DFT results

At the HSE06 on r2SCAN geometries level, an In atom (bonded to 4 O; to 5 O without the defect; 2.67 Å from the defect) at an O vacancy (charge +2; the missing O was bonded to 2 In and 2 Ga; nearest metals Ga at 2.2 Å, In at 2.3 Å, Ga at 2.3 Å, In at 2.7 Å and Zn at 3.0 Å) in non-crystalline InGaZnO₄ (remark: such values missed their lab check, which had only other elements; a learned potential made the glass; includes a lasting rearrangement of the glass) shows a ¹¹⁵In NQCC (C_Q) of 195 MHz.